r²SCAN run on Fe13Ti7O30 [P1] finished: maximum magnetic moment on an individual atom = 3.73 μ_B, volume magnetization μ0M = 0.10 T, magnetic energy difference ΔE = E_other − EFM (lowest-energy other order) = -86 meV per magnetic atom
the RPA on a reaction (on r2SCAN's orbitals, with some energies from r2SCAN) run on Cu4MnS4 [P-43m], reaction: anode_Li (remark: from its rivals) finished: RPA average voltage vs. Li down to 0.05 V = 1.56 V
r²SCAN run on NiAs-type IrSb finished: magnetic moment = 0.00 μB/atom
r2SCAN+U+rVV10 run on LiVHP3O10 [Pca21] finished: average volume per atom = 12.7 Å^3/atom
r²SCAN run on BaBeSiO4 [Cm] finished: compression modulus = 96 GPa
r2SCAN+DMFT at 600 K with a fixed double counting run on Ta4MoC4 [I4/m] finished: magnetic-ion character at the poorer band edge in DMFT, set to 0 if gapless or if a wide band determines the gap = 0.00 %
r2SCAN+rVV10 run on AgCdGaTe3 [Cc] finished: ρ = 5.88 g/cm3, energy relative to competing phases = 21 meV atom⁻¹, cohesive energy = 2.86 eV/atom
HSE run on YGG (Y3Ga5O12) finished: calculated smallest valence-to-conduction band separation at the same k-point = 5.35 eV [observed: band gap 6.6 eV (garnet, 298 K)]